{"compound": "SrCdInSbO6", "space_group": "R3, No. 146", "method": "hybrid DFT (HSE06)", "ΔEf [eV/atom]": -1.8}
{"compound": "Ta5Mo4B2", "space_group": "Cmmm", "method": "DFT (r2SCAN)", "ΔEf [eV/atom]": -0.4}
{"compound": "cristobalite-type GeO2", "space_group": "P4_12_12, No. 92", "experiment": "GeO2 (phase not stated): formation enthalpy -580 kJ/mol, or -2.004 eV/atom (298 K)", "method": "DFT (r2SCAN)", "ΔEf [eV/atom]": -1.7}
{"compound": "Cs2W6Br3Cl11", "space_group": "P31c, No. 159", "method": "DFT (r2SCAN)", "ΔEf [eV/atom]": -1.1}
{"compound": "OsTc7N4", "space_group": "P6_3/mmc, No. 194", "method": "DFT (r2SCAN)", "ΔEf [eV/atom]": -0.2}
{"compound": "La2GaN3", "space_group": "C2/c, No. 15", "method": "DFT (r2SCAN)", "ΔEf [eV/atom]": -1.3}
{"compound": "BePO2N", "space_group": "Cc, No. 9", "method": "DFT (r2SCAN)", "ΔEf [eV/atom]": -2.1}
{"compound": "Ti6Fe7", "space_group": "I4/mmm, No. 139", "method": "DFT (r2SCAN)", "ΔEf [eV/atom]": -0.2}